DFT results

- InAlP2 (P-4m2) with Se on 6.25% of the P sites (1.4×10²¹ cm⁻³), ordered alloy, periodic array of neutral dopants, at the undoped r2SCAN lattice, no spin-orbit coupling: HSE06 on r2SCAN geometries (remark: not checked against measurements) free-electron count per dopant 1, computed Eg (undoped host) 2.266 eV
- substitutionally Nb-doped MgZnO2 (Pmc21, 6.25% of Zn sites, 1.3×10²¹ cm⁻³), ordered alloy supercell, periodic charge-neutral doping, pristine r2SCAN lattice constants, SOC not included: TASK on r2SCAN geometries (remark: not checked against measurements; one dopant per cell can't show mixed charge states) free-electron count per dopant 1
- S-doped BP (F-43m, 6.25% of P sites substituted, 2.7×10²¹ cm⁻³), periodically repeated neutral dopants, lattice constants fixed at the undoped r2SCAN values, no SOC: LAK on r2SCAN geometries (remark: not checked against measurements) free-electron count per dopant 1
- InAlP2:Si (P-4m2, 12.5% of In sites, [Si] = 1.4×10²¹ cm⁻³), ordered alloy supercell, periodic charge-neutral doping, pristine r2SCAN lattice constants, SOC not included: DFT-r2SCAN (remark: not checked against measurements) free-electron count per dopant 1
- SrTiO3 in the cubic Pm-3m structure with 3.7% of the Ti atoms replaced by Ta (6.2×10²⁰ cm⁻³), periodically repeated neutral dopants, lattice constants fixed at the undoped r2SCAN values, no SOC: LAK on r2SCAN geometries (remark: not checked against measurements; forms that distort the whole host were lower) free-electron count per dopant 1
- Se-doped BAs (F-43m, 6.25% of As sites substituted, 2.3×10²¹ cm⁻³), periodically repeated neutral dopants, lattice constants fixed at the undoped r2SCAN values, no SOC: TASK on r2SCAN geometries (remark: not checked against measurements) free-electron count per dopant 1
- Cl-substituted cubic ZnS (F-43m) ([Cl] = 1.6×10²¹ cm⁻³, 6.25% of S sites), periodically repeated neutral dopants, lattice constants fixed at the undoped r2SCAN values, no SOC: LAK on r2SCAN geometries (remark: not checked against measurements) free-electron count per dopant 1
- rutile GeO2 (P42/mnm) with H on 2.08% of the O sites (1.5×10²¹ cm⁻³), periodic array of neutral dopants, at the undoped r2SCAN lattice, no spin-orbit coupling: HSE06 on r2SCAN geometries (remark: not checked against measurements; one dopant per cell can't show mixed charge states) free-electron count per dopant 1
- Se-site-doped 2H-MoSe2 (P63/mmc) with an atomic ratio I/(Se + I) of 1% (3.2×10²⁰ cm⁻³), layered bulk, neutral dopants in a periodic supercell, undoped r2SCAN+rVV10 lattice parameters, without SOC: r2SCAN on r2SCAN+rVV10 geometries (remark: not checked against measurements; one dopant per cell can't show mixed charge states) free-electron count per dopant 1
- Te-doped AlAs (F-43m, 6.25% of As sites substituted, 1.4×10²¹ cm⁻³), periodically repeated neutral dopants, lattice constants fixed at the undoped r2SCAN values, no SOC: LAK on r2SCAN geometries (remark: not checked against measurements) free-electron count per dopant 1
- Cl-doped ZnTe (F-43m, 6.25% of Te sites substituted, 1.1×10²¹ cm⁻³), ordered neutral dopants, r2SCAN+rVV10 lattice parameters of the pristine host, spin-orbit coupling neglected: HSE06 on r2SCAN geometries (remark: not checked against measurements) free-electron count per dopant 1, computed Eg (undoped host) 2.283 eV
- rutile GeO2 (P42/mnm) doped with Sb on 6.25% of the Ge sites (2.2×10²¹ cm⁻³), periodically repeated neutral dopants, lattice constants fixed at the undoped r2SCAN values, no SOC: DFT-r2SCAN (remark: not checked against measurements) free-electron count per dopant 1
- wurtzite CdS (P63mc) with Br on 6.25% of the S sites (1.2×10²¹ cm⁻³), periodic array of neutral dopants, at the undoped r2SCAN+rVV10 lattice, no spin-orbit coupling: HSE06 on r2SCAN geometries (remark: not checked against measurements) free-electron count per dopant 1, computed Eg (undoped host) 2.215 eV